orthorhombic ClOTl (space group Pmmn), atomically thin sheet, 3 layers thick | r2SCAN+D3(BJ) | EA: 6.62 eV
Hf3Zr2Se10, sheet | DFT-HSE06 | EA: 4.89 eV
(110)-oriented orthorhombic thallium copper zirconium selenide TlCuZrSe3 surface (space group Cmcm), t_film = 3.7 Å | DFT-r2SCAN | EA: 4.23 eV
monoclinic Hf2S3Se (space group P2_1/m), atomically thin sheet, 3 layers thick | MGGAC (remark: doubtful) | EA: 5.27 eV
(0001)-oriented hexagonal neptunium iodide NpI3 surface (space group P6_3/m), t_film = 6.8 Å | DFT-r2SCAN (remark: not the ground state) | EA: 4.75 eV
(11-20)-oriented rhombohedral scandium telluride Sc2Te3 surface (space group R-3), t_film = 14.1 Å | DFT-PBEsol | EA: 4.97 eV
Ge (space group P42/mnm), (101) surface, 9.7 Å film, hydrogen-capped | TASK | EA: 2.96 eV
monoclinic hafnium tin sulfide Hf4SnS10 (space group C2/m), atomically thin sheet, 2 layers thick | r2SCAN+D3(BJ) | EA: 5.42 eV
trigonal cadmium iodide CdI2 (space group P-3m1), atomically thin sheet, 1 layer thick | rVV10 | EA: 4.16 eV
(100)-oriented zircon-type O4TbV surface, t_film = 10.7 Å | DFT-r2SCAN | EA: 4.57 eV
SrCuSeF (space group P4/nmm), (100) surface, 4.0 Å film | DFT-HSE06 | EA: 2.62 eV
(001)-oriented monoclinic yttrium tin telluride Y2SnTe4 surface (space group C2/m), t_film = 20.3 Å | GAM | EA: 4.34 eV
(10-10)-oriented trigonal lithium gallium lead oxide LiGaPb2O6 surface (space group P-31m), t_film = 9.3 Å | DFT-PBEsol | EA: 5.80 eV
(100)-oriented gamma-O2Te surface, t_film = 6.4 Å | DFT-r2SCAN | EA: 3.72 eV
(010)-oriented orthorhombic copper palladium bismuth selenide CuPdBiSe3 surface (space group P2_12_12_1), t_film = 11.9 Å | DFT-r2SCAN | EA: 4.92 eV
(010)-oriented monoclinic AsB3PSb surface (space group Cm), t_film = 8.5 Å | HISS+SOC | EA: 4.37 eV